crystal & symmetry & case & method & remark & total magnetic moment per atom [μ_B/atom] & experiment \\
\hline
VSn$_{2}$S$_{3}$Se$_{3}$ & #156 & -3% biaxial strain in the (0001) plane & PBE+D3(BJ) & - & 0.11 & - \\
Co$_{2}$WMoO$_{8}$ & #3 & -1.2% uniaxial strain along [100] & DFT-PBE & - & 0.50 & - \\
V$_{2}$S$_{2}$SeTe & #156 & - & DFT (r2SCAN) & - & 0.32 & - \\
Cs$_{2}$RbVF$_{7}$ & #127 & - & DFT (r2SCAN) & - & 0.09 & - \\
FeNiO$_{2}$ & #12 & +1% uniaxial strain along [010] & PBE+U & - & 0.00 & - \\
Li8IrO6 & R-3 & at 2.5 GPa & WC & - & 0.07 & - \\
Co$_{2}$Pt$_{2}$PdNi & #12 & -1% biaxial strain in the (001) plane & WC & - & 0.93 & - \\
Rb$_{2}$V$_{4}$O$_{9}$ & #84 & - & DFT (r2SCAN) & - & 0.27 & - \\
Sr$_{2}$HfMnO$_{6}$ & #123 & +4.5% uniaxial strain along [100] & DFT-PBE & not the ground state & 0.30 & - \\
MnZnTe2 & Pnnm & - & DFT (LDA) & - & 0.69 & - \\
L12 Ni3Ge & Pm-3m & on the lattice of Ni3Si & MS2 & - & 0.06 & - \\
MnHgSSe & P3m1 & at 2 GPa & DFT-PBEsol & - & 1.24 & - \\
Mn$_{3}$Co$_{3}$GaGe & #99 & -2% uniaxial strain along [001] & DFT-PBEsol & - & 1.16 & - \\
Mn$_{2}$HfTiO$_{6}$ & #146 & +0.5% biaxial strain in the (0001) plane & DFT (LDA) & - & 0.00 & - \\
CrVS$_{4}$ & #187 & - & DFT-PBEsol & - & 0.04 & - \\
EuRu2Ga10 & Cmcm & - & PBE+U & - & 0.00 & - \\
B2 CoFe & - & - & DFT-PBEsol & - & 2.21 & saturation moment per atom = 2.35 μB (CsCl type (B2), atomically ordered) \\
glaserite-type K$_{3}$LuV$_{2}$O$_{8}$ & - & - & PBE+U & - & 0.00 & - \\
Mo$_{2}$FeB$_{2}$ & #127 & - & SCAN & - & 0.45 & - \\
Ba$_{2}$FeNbO$_{6}$ & #123 & - & DFT-PBE & not the ground state & 0.41 & - \\
YMnBi$_{2}$ & #139 & +1.5% biaxial strain in the (100) plane & DFT-PBE & - & 0.99 & - \\
Fe$_{2}$Co$_{3}$Pt$_{3}$ & #99 & +1% uniaxial strain along [100], other dimensions held & DFT (LDA) & - & 1.43 & - \\
Fe$_{2}$CoPd & #123 & -4.5% biaxial strain in the (001) plane & DFT (r2SCAN) & - & 2.02 & - \\
Fe7O8 & R-3m & -4.5% uniaxial strain along [0001] & DFT (LDA) & - & 0.26 & - \\
MnFeNi6 & P4/mmm & on the lattice of MnFePd6 & DFT (LDA) & - & 1.29 & - \\
Mn4ZnO8 & C2/m & - & revPBE & - & 0.13 & - \\
ordered CoGe$_{0.4}$Si$_{0.6}$ & #123 & - & rev-vdW-DF2 & - & 0.25 & - \\
In$_{2}$VCS & #187 & - & DFT-PBEsol & - & 0.11 & - \\
RbKMnF$_{4}$ & #123 & - & DFT (r2SCAN) & - & 0.00 & - \\
NiCo5Pd2 & P3m1 & - & WC & - & 1.15 & - \\
Ce$_{2}$RuInO$_{6}$ & #123 & - & DFT-PBEsol & doubtful & 0.10 & - \\
LiPd$_{2}$FeO$_{4}$ & #12 & - & DFT-PBEsol & - & 0.28 & - \\